r2SCAN molecular dynamics predicts that one impact of a neutral 5 eV F atom on p(2×2)-reconstructed clean Si(100) with buckled dimers (incident along the normal, aimed at a point 0.1 Å from the highest Si atom, on a line that passes 0.10 Å from Si at the top and 1.82 Å from Si 1.4 Å below the top, slab at 0 K) (remark: one trajectory, not a mean) has a max. F depth relative to the highest host atom (positive below, negative above) of 0.33 Å and a nearest approach of the impinging particle to any silicon atom of 1.19 Å.